* Au4Cd3Zn (space group Im-3m): DFT (r2SCAN) average volume per atom 18 Å³/atom
* Ta<sub>7</sub>Cu<sub>3</sub>O<sub>19</sub> (space group P6<sub>3</sub>): r2SCAN+U net magnetization 0.0 μB/atom
* MoON (space group Pmn2<sub>1</sub>): DFT (r2SCAN) volumetric mass density 6.15 g/cc, energy relative to competing phases 189 meV/atom, cohesive energy E<sub>c</sub> 5.51 eV atom⁻¹, DOS(E<sub>F</sub>) 0.37 per eV per atom
* Mo<sub>3</sub>LiN<sub>4</sub> (space group Pbcm): DFT (r2SCAN) net magnetization 0.0 μB/atom
* Ga<sub>2</sub>LiF<sub>6</sub> (space group P4<sub>2</sub>/mnm): DFT (r2SCAN) ΔE<sub>f</sub> -2.7 eV atom⁻¹
* Y2Cu3Ga5 (space group P4mm): DFT (r2SCAN) phonon-limited resistivity at 300 K along the most conductive direction (r2SCAN) 14.54 μΩ cm, maximum-to-minimum directional resistivity ratio from the r²SCAN functional 1.81, phonon-limited resistivity at 77 K from the Ziman formula (r2SCAN) 3.13 μΩ cm, temperature coefficient of the phonon-limited resistivity at 300 K in r2SCAN 0.352 % per K, Drude momentum relaxation time at T = 300 K calculated with r²SCAN 9.9 fs, ħω_p (r²SCAN) 5.38 eV
* Zn<sub>2</sub>LaSi<sub>2</sub> (space group I4/mmm): anisotropic Eliashberg theory in r2SCAN anisotropic Eliashberg T<sub>c</sub> (r2SCAN) 1.2 K
* Rh<sub>3</sub>NiFe<sub>8</sub>(100) (space group P4/mmm): DFT (r2SCAN) specific surface energy 2.2 J m-2